DFT results

| Crystal | Symmetry | System | Functional | Result |
|---|---|---|---|---|
| HfTaTe4 | P2/m | free-standing 2D crystal, 1L nanosheet | LDA | D(E) averaged from about 0.2 eV below to about 0.2 eV above EF 0.539 states/eV per atom |
| (100) MnCoSi surface | Pnma | 5.6 Å thick film | LDA | computed band-gap energy 0.00 eV |
| (010) SnGeSb2Te5 surface | Cm | 9.2 Å thick film | r2SCAN+rVV10 | workfunction 4.69 eV |
| CoPt2Cu | Pmmm | - | revPBE | D(E) averaged from about 0.2 eV below to about 0.2 eV above EF 0.869 states/eV per atom; Fermi velocity averaged over the Fermi surface 3.522 10⁵ m/s; spin polarization around the Fermi energy -56.34 %; maximum spin magnetic moment on a single atom 1.965 Bohr magnetons |